[LAK on r2SCAN geometries] a-In–Ga–Zn–O with cation ratio In:Ga:Zn = 1:4:1, O atom (bonded to 1 In and 3 Ga; 2.94 Å from the defect) at an O vacancy (charge 0; the missing O was bonded to 3 Ga and 1 Zn; nearest metals Ga at 1.4 Å, Ga at 1.8 Å, Ga at 2.4 Å, Zn at 2.5 Å and Ga at 3.7 Å) (remark: such values missed their lab check; a learned potential made the glass): C_Q (e²qQ/h) of ¹⁷O = 2.65 MHz